crystal; symmetry; case; theory; remark; result
U2Hf; P6/mmm; -; r²SCAN; -; "density of states within about 0.2 eV of the Fermi level 1.557 states/eV per atom; mean Fermi velocity 2.267 10⁵ m/s"
ordered GeSe0.5Te0.5; -; sheet; MS0; doubtful: the cell isn't fully relaxed; theoretical smallest direct gap 0.848 eV